Within PBEsol + Landauer transport, interstitial C at the asymmetric 70° grain boundary (10 -6 -4 1)/(8 -6 -2 -9) in hcp Ru (site ranked 3 of 94 from the most stable by a learned potential, 0.99 solute atoms per nm²) (remark: the same calculation in r2SCAN missed its lab check on pure metals' clean boundaries) is found to have a specific resistance added to the clean boundary's of 0.005 fΩ m², a specific resistance of 0.768 fΩ m², a mean electron reflection probability (incident from the (10 -6 -4 1) grain) of 51.7 %, a mean electron reflection probability (incident from the (8 -6 -2 -9) grain) of 57.6 % and a Landauer conductance per area of 0.7121 ×10¹⁵ S/m².